DFT results

At the r2SCAN+rVV10 level, the reaction Zn-O + CH3OH → Zn-OCH3 + H-O of one molecule with one Zn-O bond in amorphous Zn2SiO4 (at one 3.34 Å bond picked for a low transition state, with the attacked Zn bonded to 3 O, and the leaving O to 1 Si and 2 Zn at angles of 65°, 113° and 139° to the bond, in the product) (remark: a learned potential made the glass; other bonds change too; the molecule splits at another bond first; the attacked bond doesn't fully break) shows a net Bader charge of the zinc atom under attack of 1.34 e, a net Bader charge on the departing O of -1.49 e, a Bader charge of the oxygen from the molecule of -1.20 e and a partial charge (Bader) on the transferred H of 0.69 e.
According to r2SCAN+rVV10, the reaction Zn-O + HCl → Zn-Cl + H-O of one molecule with one Zn-O bond in non-crystalline InGaZnO₄ (at one 1.98 Å bond picked as typical, with the attacked Zn bonded to 4 O, and the leaving O to 3 Zn and 1 In at angles of 86°, 109° and 114° to the bond, before the molecule comes) (remark: a learned potential made the glass) has a net Bader charge of the zinc atom under attack of 1.28 e and a net Bader charge on the departing O of -1.26 e.
At the r2SCAN+rVV10 level, the reaction Zn-O + H2 → Zn-H + H-O of one molecule with one Zn-O bond in amorphous ZnSnO3 (at one 1.99 Å bond picked as typical, with the attacked Zn bonded to 4 O, and the leaving O to 4 Zn at angles of 90°, 109° and 113° to the bond, in the product) (remark: a learned potential made the glass; other bonds change too; reducing the cations instead may be far more favourable) shows a net Bader charge of the zinc atom under attack of 1.18 e, a net Bader charge on the departing O of -1.26 e, an AIM charge on the attacking hydrogen atom from the reactant molecule of -0.36 e and a partial charge (Bader) on the transferred H of 0.60 e.